First-principles data

WC gives InPd4Pt2(100) (C2/m, No. 12) (slab thickness = 8.6 Å) a density of states within about 0.2 eV of the Fermi energy of 1.251 states/eV per atom.
r2SCAN+SOC predicts that LaPb(001) (I4_1/amd, No. 141) (slab thickness = 5.5 Å) has a density of states within about 0.2 eV of the Fermi energy of 1.051 states/eV per atom.
TASK predicts that MgScZr (P4/nmm, No. 129) has a density of states within about 0.2 eV of the Fermi energy of 0.691 states/eV per atom.
rMGGAC predicts that PPtRu(110) (F-43m, No. 216) (slab thickness = 7.8 Å) has a density of states within about 0.2 eV of the Fermi energy of 0.481 states/eV per atom.
LDA gives CuGaY4Zn2 (R-3m, No. 166) a density of states within about 0.2 eV of the Fermi energy of 1.005 states/eV per atom.
r2SCAN+rVV10 gives MoTaW(100) (Fmm2, No. 42) (slab thickness = 7.9 Å) a density of states within about 0.2 eV of the Fermi energy of 0.944 states/eV per atom.
r2SCAN+D3(BJ)-ATM+SOC gives the (110) surface of HfPdAgAl (F-43m) (9.1 Å film) a density of states within about 0.2 eV of the Fermi energy of 0.526 states/eV per atom.
r2SCAN predicts that the (001) surface of HfPdAu2 (Pmmn) (15.0 Å film) has a density of states within about 0.2 eV of the Fermi energy of 0.477 states/eV per atom.
HSE12s gives Ir3Rh2 (I4/mmm) a density of states within about 0.2 eV of the Fermi energy of 0.843 states/eV per atom.
PBEsol gives AuNiSb(110) (F-43m, No. 216) (slab thickness = 6.4 Å) (remark: doubtful) a density of states within about 0.2 eV of the Fermi energy of 0.578 states/eV per atom.
HSE06 predicts that Hf3RhS6(11-20) (R-3, No. 148) (slab thickness = 12.1 Å) has a density of states within about 0.2 eV of the Fermi energy of 0.204 states/eV per atom.
HSE06 predicts that AsNbP2Ta2(010) (Amm2, No. 38) (slab thickness = 19.9 Å) has a density of states within about 0.2 eV of the Fermi energy of 0.181 states/eV per atom.
HSE06 predicts that InRu4Sc5(101) (P4/mmm, No. 123) (slab thickness = 9.4 Å) has a density of states within about 0.2 eV of the Fermi energy of 0.511 states/eV per atom.
LDA gives AuBa4Rh2Zn (P-6m2, No. 187) a density of states within about 0.2 eV of the Fermi energy of 0.796 states/eV per atom.
HSE06 predicts that a (110) film of NiSc (~9 Å thick) has a density of states within about 0.2 eV of the Fermi energy of 0.434 states/eV per atom.
PBEsol gives Nb2Si2Ta (P4/mbm, No. 127) a density of states within about 0.2 eV of the Fermi energy of 0.615 states/eV per atom.